Computed values

* amorphous Ga2O3, O atom (bonded to 3 Ga; 1.57 Å from the defect) at interstitial H (charge +1; as a hydroxyl; nearest metals Ga at 2.4 Å, Ga at 2.5 Å, Ga at 2.6 Å, Ga at 2.6 Å and Ga at 2.7 Å): HSE06 on r²SCAN geometries (remark: such values missed their lab check; a learned potential made the glass) ¹⁷O C_Q 4.64 MHz
* amorphous InGaZnO4, O atom (bonded to 1 In, 1 Ga and 1 Zn at 1.87 to 2.09 Å), defect-free, quenched sample 1: r2SCAN (remark: such values missed their lab check; a learned potential made the glass) ¹⁷O C_Q 4.29 MHz, quadrupole asymmetry parameter η 0.89
* amorphous InGaO_x (In/Ga = 3/1), O atom (bonded to 1 In and 2 Ga; 2.99 Å from the defect) at an O vacancy (charge 0; the missing O was bonded to 2 In and 1 Ga; nearest metals Ga at 1.6 Å, In at 2.0 Å, In at 2.6 Å, In at 2.9 Å and In at 3.7 Å): r2SCAN (remark: such values missed their lab check; a learned potential made the glass) ¹⁷O C_Q 4.77 MHz, quadrupole asymmetry parameter η 0.64
* amorphous InZnO_x (In/Zn = 1/3), O atom (neighbours Zn at 1.91 Å (which has 3 O), Zn at 2.00 Å (4 O), Zn at 2.01 Å (4 O), In at 2.14 Å (5 O); 3.08 Å from the defect) at an O vacancy (charge +2; the missing O was bonded to 2 In and 2 Zn; nearest metals In at 2.2 Å, Zn at 2.5 Å, Zn at 2.5 Å, In at 2.7 Å and In at 3.2 Å): HSE06 on r²SCAN geometries (remark: such values missed their lab check; a learned potential made the glass) ¹⁷O C_Q 2.31 MHz, quadrupole asymmetry parameter η 0.54
* amorphous In-Ga-Zn oxide (In:Ga:Zn = 3:1:2), O atom (bonded to 2 In, 1 Ga and 1 Zn; 3.12 Å from the defect) at interstitial H (charge +1; as a hydroxyl; nearest metals In at 2.6 Å, In at 2.7 Å, Ga at 2.9 Å, In at 3.0 Å and Ga at 3.1 Å): HSE06 on r²SCAN geometries (remark: such values missed their lab check; a learned potential made the glass) ¹⁷O C_Q 1.55 MHz
* a-InGaZnO (In:Ga:Zn = 1:3:2), O atom (bonded to 1 In, 1 Ga and 2 Zn; 2.59 Å from the defect) at an O vacancy holding one H (charge +1; as H on metal; the missing O was bonded to 1 In and 2 Ga; nearest metals Ga at 1.9 Å, Ga at 1.9 Å, In at 2.7 Å, Zn at 3.4 Å and In at 3.5 Å): HSE06 on r²SCAN geometries (remark: such values missed their lab check; a learned potential made the glass) ¹⁷O C_Q 2.50 MHz
* amorphous InGaO_x (In/Ga = 1/1), O atom (bonded to 3 In and 1 Ga at 2.00 to 2.40 Å), defect-free, melt-quenched sample 2: HSE06 on r²SCAN geometries (remark: such values missed their lab check; a learned potential made the glass) ¹⁷O C_Q 3.22 MHz
* amorphous In-Zn oxide (In:Zn = 5:1), O atom (bonded to 3 In and 1 Zn at 1.99 to 2.23 Å), defect-free, quenched sample 2: HSE06 on r²SCAN geometries (remark: such values missed their lab check; a learned potential made the glass) ¹⁷O C_Q 2.48 MHz
* a-InGaZnO (In:Ga:Zn = 1:3:6), O atom (bonded to 4 Zn; 2.95 Å from the defect) at an O vacancy holding one H (charge +1; as H on metal; the missing O was bonded to 1 Ga and 2 Zn; nearest metals Ga at 1.8 Å, Zn at 1.9 Å, Zn at 2.3 Å, Zn at 2.6 Å and Ga at 3.3 Å): LAK on r²SCAN geometries (remark: such values missed their lab check; a learned potential made the glass) ¹⁷O C_Q 2.31 MHz
* a-InGaZnO (In:Ga:Zn = 5:1:6), O atom (bonded to 3 In; to 2 In and 1 Zn without the defect; 2.71 Å from the defect) at interstitial H (charge -1; as H on metal; nearest metals Zn at 1.6 Å, In at 2.0 Å, Zn at 3.0 Å, Ga at 3.1 Å and Zn at 3.2 Å): LAK on r²SCAN geometries (remark: such values missed their lab check; a learned potential made the glass; usually not the lowest form at this charge) ¹⁷O C_Q 2.63 MHz
* amorphous InGaO_x (In/Ga = 1/5), O atom (bonded to 1 In and 2 Ga; 3.47 Å from the defect) at interstitial H (charge -1; as a hydroxyl; nearest metals Ga at 2.4 Å, Ga at 2.4 Å, In at 2.5 Å, In at 2.6 Å and Ga at 3.0 Å): HSE06 on r²SCAN geometries (remark: such values missed their lab check; a learned potential made the glass; metals trap two of the electrons, and in HSE06 such forms are almost never as stable as charge +1) ¹⁷O C_Q 6.05 MHz
* a-InGaZnO (In:Ga:Zn = 2:2:1), O atom (bonded to 2 In and 2 Ga; 3.96 Å from the defect) at interstitial H (charge -1; as H on metal; nearest metals Ga at 1.7 Å, Zn at 1.8 Å, Zn at 2.7 Å, Ga at 3.0 Å and Ga at 3.1 Å): HSE06 on r²SCAN geometries (remark: such values missed their lab check; a learned potential made the glass; usually not the lowest form at this charge) ¹⁷O C_Q -2.39 MHz
* a-InGaZnO (In:Ga:Zn = 4:2:3), O atom (bonded to 1 In and 2 Zn at 1.89 to 2.02 Å), defect-free, melt-quenched sample 1: r2SCAN (remark: such values missed their lab check; a learned potential made the glass) ¹⁷O C_Q 4.73 MHz, quadrupole asymmetry parameter η 0.15
* amorphous In-Ga-Zn oxide (In:Ga:Zn = 10:1:1), O atom (bonded to 2 In and 1 Ga; 3.94 Å from the defect) at an O vacancy (charge 0; the missing O was bonded to 3 In; nearest metals In at 1.7 Å, In at 2.1 Å, In at 2.1 Å, In at 3.1 Å and In at 3.6 Å): LAK on r²SCAN geometries (remark: such values missed their lab check; a learned potential made the glass) ¹⁷O C_Q 4.16 MHz
* a-InGaZnO (In:Ga:Zn = 4:1:1), O atom (bonded to 2 In and 1 Ga; 3.59 Å from the defect) at interstitial H (charge -1; as a hydroxyl; nearest metals Ga at 2.3 Å, In at 2.4 Å, In at 2.6 Å, Zn at 2.7 Å and In at 2.7 Å): HSE06 on r²SCAN geometries (remark: such values missed their lab check; a learned potential made the glass; metals trap two of the electrons, and in HSE06 such forms are almost never as stable as charge +1) ¹⁷O C_Q 5.72 MHz
* amorphous In-Ga-Zn oxide (In:Ga:Zn = 3:2:1), O atom (bonded to 2 In and 2 Ga; 2.64 Å from the defect) at interstitial H (charge -1; as a hydroxyl; nearest metals Zn at 2.3 Å, Ga at 2.5 Å, In at 2.7 Å, In at 2.7 Å and In at 2.7 Å): HSE06 on r²SCAN geometries (remark: such values missed their lab check; a learned potential made the glass; it may ionize in a larger cell; metals trap two of the electrons, and in HSE06 such forms are almost never as stable as charge +1; includes a lasting rearrangement of the glass; the sign means little, as η is near 1) ¹⁷O C_Q -2.83 MHz